When CrSiTb in P4/nmm is calculated with r2SCAN, the volume is 19.8 Å³ per atom.

When Na2P2Pd3Rb in R-3m is calculated with r2SCAN, the volume is 21.5 Å³ per atom.

When BiMg2RbTe in Pnma is calculated with HSE06+D3, the volume is 31.8 Å³ per atom.

When C8Sc2Ta4Y2Zr3 in C2/m is calculated with r2SCAN, the volume is 15.4 Å³ per atom.

When BrRhTe in Pmmn is calculated with r²SCAN+rVV10, the volume is 25.2 Å³ per atom.

We ran r²SCAN+rVV10 on Cu6Se8SnW in F-43m and found that its volume is 22.1 Å³ per atom.

We ran r²SCAN+rVV10 on Rb2NaCa4CuI12 in C2/m and found that its volume is 41.8 Å³ per atom.

When C6Hf2N3Ta6 in C2/m is calculated with r2SCAN, the volume is 11.7 Å³ per atom.